BaRhBiSb in P4/nmm
functional: r2SCAN+rVV10
orbital-resolved DOS at EF for Ba 5d (eV⁻¹ per Ba atom): 0.62
orbital-resolved DOS at EF for Rh 4d (eV⁻¹ per Rh atom): 1.05
orbital-resolved DOS at EF for Bi 6s (eV⁻¹ per Bi atom): 0.018
orbital-resolved DOS at EF for Bi 6p (eV⁻¹ per Bi atom): 0.44
orbital-resolved DOS at EF for Sb 5s (eV⁻¹ per Sb atom): 0.009
orbital-resolved DOS at EF for Sb 5p (eV⁻¹ per Sb atom): 0.57

Ti₄CuInN₂ in P-6m2
functional: r²SCAN
orbital-resolved DOS at EF for Ti 3d (eV⁻¹ per Ti atom): 0.86
orbital-resolved DOS at EF for Cu 3d (eV⁻¹ per Cu atom): 0.21
orbital-resolved DOS at EF for In 5s (eV⁻¹ per In atom): 0.014
orbital-resolved DOS at EF for In 5p (eV⁻¹ per In atom): 0.12
orbital-resolved DOS at EF for N 2p (eV⁻¹ per N atom): 0.058

Sr₃Pd₄Ge₂ in C2/m
functional: r²SCAN
orbital-resolved DOS at EF for Sr 4d (eV⁻¹ per Sr atom): 0.34
orbital-resolved DOS at EF for Pd 4d (eV⁻¹ per Pd atom): 0.26
orbital-resolved DOS at EF for Ge 4s (eV⁻¹ per Ge atom): 0.055
orbital-resolved DOS at EF for Ge 4p (eV⁻¹ per Ge atom): 0.77

ordered Ba₀.₇₅Ca₀.₂₅Au in P4/mmm
functional: r²SCAN
orbital-resolved DOS at EF for Ba 5d (eV⁻¹ per Ba atom): 1.04
orbital-resolved DOS at EF for Ca 3d (eV⁻¹ per Ca atom): 0.52
orbital-resolved DOS at EF for Au 5d (eV⁻¹ per Au atom): 0.053

TmNi₄As₂ in P4₂/mnm
functional: r²SCAN
orbital-resolved DOS at EF for Tm 5d (eV⁻¹ per Tm atom): 0.47
orbital-resolved DOS at EF for Ni 3d (eV⁻¹ per Ni atom): 0.81
orbital-resolved DOS at EF for As 4s (eV⁻¹ per As atom): 0.020
orbital-resolved DOS at EF for As 4p (eV⁻¹ per As atom): 0.35

Hf4Ir2In5 in P2/m
functional: r²SCAN
orbital-resolved DOS at EF for Hf 5d (eV⁻¹ per Hf atom): 0.45
orbital-resolved DOS at EF for Ir 5d (eV⁻¹ per Ir atom): 0.41
orbital-resolved DOS at EF for In 5s (eV⁻¹ per In atom): 0.030
orbital-resolved DOS at EF for In 5p (eV⁻¹ per In atom): 0.17

CrRu6Ga5 in Cmmm
functional: r²SCAN
orbital-resolved DOS at EF for Cr 3d (eV⁻¹ per Cr atom): 0.82
orbital-resolved DOS at EF for Ru 4d (eV⁻¹ per Ru atom): 1.20
orbital-resolved DOS at EF for Ga 4s (eV⁻¹ per Ga atom): 0.021
orbital-resolved DOS at EF for Ga 4p (eV⁻¹ per Ga atom): 0.15

Sr₃Ca₂Ag₄ in C2/m
functional: r²SCAN
orbital-resolved DOS at EF for Sr 4d (eV⁻¹ per Sr atom): 0.69
orbital-resolved DOS at EF for Ca 3d (eV⁻¹ per Ca atom): 0.64
orbital-resolved DOS at EF for Ag 4d (eV⁻¹ per Ag atom): 0.026

CoGaGe in P4/nmm
functional: r²SCAN
orbital-resolved DOS at EF for Co 3d (eV⁻¹ per Co atom): 0.46
orbital-resolved DOS at EF for Ga 4s (eV⁻¹ per Ga atom): 0.022
orbital-resolved DOS at EF for Ga 4p (eV⁻¹ per Ga atom): 0.16
orbital-resolved DOS at EF for Ge 4s (eV⁻¹ per Ge atom): 0.026
orbital-resolved DOS at EF for Ge 4p (eV⁻¹ per Ge atom): 0.20

CaAg8Al4 in I4/mmm
functional: r²SCAN
orbital-resolved DOS at EF for Ca 3d (eV⁻¹ per Ca atom): 0.45
orbital-resolved DOS at EF for Ag 4d (eV⁻¹ per Ag atom): 0.044
orbital-resolved DOS at EF for Al 3p (eV⁻¹ per Al atom): 0.35

Mo₂Ru₅GaB₂ in P4/mbm
functional: r²SCAN
orbital-resolved DOS at EF for Mo 4d (eV⁻¹ per Mo atom): 0.65
orbital-resolved DOS at EF for Ru 4d (eV⁻¹ per Ru atom): 0.26
orbital-resolved DOS at EF for Ga 4s (eV⁻¹ per Ga atom): 0.011
orbital-resolved DOS at EF for Ga 4p (eV⁻¹ per Ga atom): 0.056
orbital-resolved DOS at EF for B 2p (eV⁻¹ per B atom): 0.044

PtInTe in Pca2₁
functional: r²SCAN
orbital-resolved DOS at EF for Pt 5d (eV⁻¹ per Pt atom): 0.32
orbital-resolved DOS at EF for In 5s (eV⁻¹ per In atom): 0.079
orbital-resolved DOS at EF for In 5p (eV⁻¹ per In atom): 0.39
orbital-resolved DOS at EF for Te 5s (eV⁻¹ per Te atom): 0.026
orbital-resolved DOS at EF for Te 5p (eV⁻¹ per Te atom): 0.81